Crystal & Symmetry & System & Theory & Remark & Highest optical phonon frequency at Γ [cm^-1] \\
\hline
HfIn$_3$N$_4$ & Pm$\bar{3}$m & +1.6% (110) biaxial strain & MACE-MPA-0 (machine-learned potential) & without LO-TO splitting & 405 \\
Au$_2$CaSnS$_3$Te & Cm & - & r²SCAN & without LO-TO splitting & 368 \\
CsCl-type ruthenium monoaluminide & - & -1.5% (110) biaxial strain & HSE06 & without LO-TO splitting & 349 \\
Au2SnSSe2 & Cmc21 & - & PBEsol & without LO-TO splitting & 331 \\
TaIr5Al4 & P4/mmm & - & PBEsol & without LO-TO splitting & 450 \\
ordered Mg$_{0.25}$Hg$_{0.75}$Te & P$\bar{4}$m2 & - & PET-MAD-S 1.6 (machine-learned potential) & without LO-TO splitting & 258 \\
ScGaN2 & R-3m & -1% uniaxial strain along [0001] & r²SCAN & without LO-TO splitting & 663 \\
Sn$_2$Pb$_3$Si$_3$ & Cmm2 & -0.5% (001) biaxial strain & r²SCAN & without LO-TO splitting & 372 \\
La$_6$Sb$_3$Se$_2$S & C2/m & -3% strain applied along the [010] axis & CHGNet 0.3.0 (machine-learned potential) & without LO-TO splitting & 159 \\
TiPt$_2$SSe$_5$ & P3m1 & - & rVV10 & without LO-TO splitting & 300 \\
BaLaCuO$_4$ & I4mm & under biaxial strain of +3% in the (001) plane, other dimensions fixed & PBEsol & without LO-TO splitting & 478 \\
iodine(I) bromide (IBr) & P2$_1$/c & constrained to the ICl lattice & rVV10 & without LO-TO splitting & 209 \\
InAsS$_3$ & Cmc2$_1$ & - & MACE-MPA-0+D3(BJ) (machine-learned potential) & without LO-TO splitting & 331 \\
KNaS & Pnma & - & HSE06 & without LO-TO splitting & 345 \\
Hf2GeSiO8 & C2/m & - & SevenNet-0+D3(BJ) (machine-learned potential) & without LO-TO splitting & 822 \\
NbPt$_2$ & P6/mmm & P = 12 GPa & r²SCAN & without LO-TO splitting & 204 \\
SrCaBr2 & R-3m & +1.5% uniaxial strain along [1-100] & PBEsol & without LO-TO splitting & 158 \\
BaSrPdAg & Amm2 & -1% (001) biaxial strain & PET-OMat-S (machine-learned potential) & without LO-TO splitting & 115 \\
PbSnSSe & P2/m & -0.8% (010) biaxial strain & PBEsol & without LO-TO splitting & 205 \\
Sc$_3$As$_2$S & P$\bar{3}$m1 & under biaxial strain of +3.6% in the (0001) plane, other dimensions fixed & LDA & without LO-TO splitting & 276 \\
Sr$_2$AgGa & Fm$\bar{3}$m & - & LDA & without LO-TO splitting & 128 \\
titanium nitride bromide (TiNBr) & R$\bar{3}$m & -3% strain applied along the [11$\bar{2}$0] axis & HSE06+D3(BJ) & without LO-TO splitting & 670 \\
GaGe$_3$C$_3$N & Pm & constrained to the GaSi$_3$C$_3$N lattice & PBEsol & without LO-TO splitting & 885 \\
MgInGa$_4$S$_8$ & F$\bar{4}$3m & -2% strain applied along the [111] axis & PBEsol & without LO-TO splitting & 378 \\
Sc$_2$ZnO$_4$ & R3m & - & PET-OMat-S (machine-learned potential) & without LO-TO splitting & 637 \\
dititanium nitride (Ti$_2$N) & P$\bar{3}$m1 & [11$\bar{2}$0], [1$\bar{1}$00] shear strain component = +1.2% & GFN1-xTB (tight binding) & without LO-TO splitting & 365 \\
ordered Sc$_{0.8}$In$_{0.2}$N & Immm & - & r²SCAN & without LO-TO splitting & 638 \\
Cu$_2$HgSiSeS$_2$Te & Cm & - & SevenNet-l3i5 (machine-learned potential) & without LO-TO splitting & 450 \\
Ag$_2$PbI$_4$ & C2/m & - & GFN1-xTB (tight binding) & doubtful: it relaxed to a cell whose proportions differ from the given one's by over 8%; without LO-TO splitting & 171 \\
K3SbS3 & R3m & - & r²SCAN & without LO-TO splitting & 341 \\
silver antimony disulfide (AgSbS$_2$) & Pnma & - & PBEsol & without LO-TO splitting & 327 \\
CaScLi$_2$Ga$_2$ & P$\bar{3}$m1 & +4.5% (0001) biaxial strain & BEEF-vdW & doubtful: the pseudopotential, basis or grid may have caused an error; without LO-TO splitting & 312 \\